Computed values

O vacancy close to the GaN(0001)/HfO2 interface, a-HfO2/GaN(0001) Ga-face, interface 1, 3.0 Å into the a-HfO2, site bonded to 3 Hf by HISS (remark: one site in one model; one charge is only metastable; the glass itself may hold the carrier; includes a wider rearrangement of the stack; the defect moves or rebonds away from this site; the same calculation in HSE06 missed its lab check) -> ε(+1/0) − E_VBM, GaN 4.37 eV